NiPd6Zn2 (space group P4_2/mnm) by r2SCAN → site-projected magnetic moment of Ni 1.08 Bohr magnetons
Cu2MnCr3Se8 (space group R-3m) by r2SCAN → site-projected magnetic moment of Cu -0.16 Bohr magnetons, site-projected magnetic moment of Mn 3.51 Bohr magnetons, site-projected magnetic moment of Cr 2.87 Bohr magnetons
TaMn3Ni12 (space group P4/mmm) by r2SCAN → site-projected magnetic moment of Ta -0.06 Bohr magnetons
FeNiPd6 (space group P4/mmm) by r2SCAN → site-projected magnetic moment of Fe 3.56 Bohr magnetons, site-projected magnetic moment of Ni 1.16 Bohr magnetons